Computed values

| Compound | Case | Theory | Remark | Energy of the pre-reaction complex relative to the gas-phase molecule and the bare glass [eV] |
|---|---|---|---|---|
| amorphous hydrogenated silicon carbonitride (a-SiCN:H) containing 39 at.% hydrogen (Si36N22C28H54 model) | reaction Si-CH3 + H2S → Si-SH + CH4 of one molecule with one Si-CH3 bond, for cleavage of one typical 1.85 Å bond between the Si under attack (bound to 1 H, 2 N, 1 C) and the departing C (bound to 3 H, 1 Si, at 110°, 111° and 111° to that bond) | PBE0-D3(BJ) on r2SCAN+rVV10 geometries | not checked against measurements; the glass is a bond-switching model | -0.49 |
| Si-rich a-SiN:H with 13 at.% H (Si52N56H16 model) | reaction Si-N + HF → Si-F + H-N of one molecule with one Si-N bond, for cleavage of one 1.78 Å bond selected for a low saddle-point energy, between the attacked Si (bonded to 3 N, 1 Si) and the leaving N (bonded to 3 Si, at 103° and 113° to the bond) | PBE0-D3(BJ) on r2SCAN+rVV10 geometries | not checked against measurements; the glass is a bond-switching model | -0.47 |